DFT results

Q: What does DFT-r2SCAN give for tetragonal YZn$_4$ (space group #139)?
A: The interband imaginary permittivity ε″ at 3 eV is 11 and the interband imaginary permittivity ε″ at 5 eV is 7.8.

Task: estimate the DFT-r2SCAN result for monoclinic SrAuZn (space group #12).
Answer: interband imaginary permittivity ε″ at 0.5 eV 74, interband imaginary permittivity ε″ at 0.75 eV 43, interband imaginary permittivity ε″ at 1 eV 22, interband imaginary permittivity ε″ at 1.25 eV 13, interband imaginary permittivity ε″ at 1.5 eV 14 and interband imaginary permittivity ε″ at 2 eV 15

Q: What does DFT-r2SCAN give for monoclinic Sc$_2$PdGe$_3$ (space group #8)?
A: The interband imaginary permittivity ε″ at 0.5 eV is 62, the interband imaginary permittivity ε″ at 0.75 eV is 59, the interband imaginary permittivity ε″ at 1 eV is 43, the interband imaginary permittivity ε″ at 1.25 eV is 30, the interband imaginary permittivity ε″ at 1.5 eV is 28 and the interband imaginary permittivity ε″ at 2 eV is 23.

Q: What does DFT-r2SCAN give for tetragonal Mg$_2$Pd$_5$Ag (space group #139)?
A: The interband imaginary permittivity ε″ at 0.5 eV is 56, the interband imaginary permittivity ε″ at 0.75 eV is 37, the interband imaginary permittivity ε″ at 1 eV is 23, the interband imaginary permittivity ε″ at 1.25 eV is 14, the interband imaginary permittivity ε″ at 1.5 eV is 14 and the interband imaginary permittivity ε″ at 2 eV is 18.

Task: estimate the DFT-r2SCAN result for hexagonal SrGaGe (space group #194).
Answer: interband imaginary permittivity ε″ at 0.5 eV 6.5, interband imaginary permittivity ε″ at 0.75 eV 21, interband imaginary permittivity ε″ at 1 eV 13, interband imaginary permittivity ε″ at 1.25 eV 12, interband imaginary permittivity ε″ at 1.5 eV 11 and interband imaginary permittivity ε″ at 2 eV 12

Task: estimate the DFT-r2SCAN result for tetragonal ZrTi$_5$Co$_4$ (space group #123).
Answer: interband imaginary permittivity ε″ at 0.5 eV 72, interband imaginary permittivity ε″ at 0.75 eV 44, interband imaginary permittivity ε″ at 1 eV 23, interband imaginary permittivity ε″ at 1.25 eV 22, interband imaginary permittivity ε″ at 1.5 eV 22 and interband imaginary permittivity ε″ at 2 eV 21

Q: What does r2SCAN+rVV10 give for Sr2Au4GeSb3 (space group P-4m2)?
A: The interband imaginary permittivity ε″ at 0.5 eV is 70, the interband imaginary permittivity ε″ at 0.75 eV is 28, the interband imaginary permittivity ε″ at 1 eV is 16, the interband imaginary permittivity ε″ at 1.25 eV is 14, the interband imaginary permittivity ε″ at 1.5 eV is 15 and the interband imaginary permittivity ε″ at 2 eV is 16.

Q: What does DFT-r2SCAN give for MgNi6As4 (space group P-6m2)?
A: The interband imaginary permittivity ε″ at 0.5 eV is 99, the interband imaginary permittivity ε″ at 0.75 eV is 59, the interband imaginary permittivity ε″ at 1 eV is 40, the interband imaginary permittivity ε″ at 1.25 eV is 21, the interband imaginary permittivity ε″ at 1.5 eV is 19 and the interband imaginary permittivity ε″ at 2 eV is 14.

Q: What does DFT-r2SCAN give for Dy5S7 (space group C2/m)?
A: The interband imaginary permittivity ε″ at 3 eV is 0.48 and the interband imaginary permittivity ε″ at 5 eV is 8.1.

Task: estimate the DFT-r2SCAN result for La2Ir2CuSi3 (space group Amm2).
Answer: interband imaginary permittivity ε″ at 0.5 eV 41, interband imaginary permittivity ε″ at 0.75 eV 17, interband imaginary permittivity ε″ at 1 eV 16, interband imaginary permittivity ε″ at 1.25 eV 17, interband imaginary permittivity ε″ at 1.5 eV 16 and interband imaginary permittivity ε″ at 2 eV 18

Task: estimate the DFT-r2SCAN result for tetragonal HfTiMnIn (space group #99).
Answer: interband imaginary permittivity ε″ at 3 eV 16 and interband imaginary permittivity ε″ at 5 eV 10

Q: What does DFT-r2SCAN give for orthorhombic Sc$_6$Ni$_2$Ga (space group #71)?
A: The interband imaginary permittivity ε″ at 0.5 eV is 56, the interband imaginary permittivity ε″ at 0.75 eV is 41, the interband imaginary permittivity ε″ at 1 eV is 40, the interband imaginary permittivity ε″ at 1.25 eV is 34, the interband imaginary permittivity ε″ at 1.5 eV is 28 and the interband imaginary permittivity ε″ at 2 eV is 18.